Computed values

When the band of the bend of OH bonded to Si (mixed with the Si-O stretch of OH bonded to Si; the 3rd highest in wavenumber of 3 such; 2 modes per cell) at the reacting site after the step O-H* + Si(nPr)(OMe)3 → O-Si(OMe)3* + C3H8 on α-cristobalite SiO2(101) with 4.9 single silanols per nm² (1.6 nm² cell) is calculated with r2SCAN+rVV10 (remark: the product may have lower forms), the assigned motion's contribution to the vibrational band is 45 %.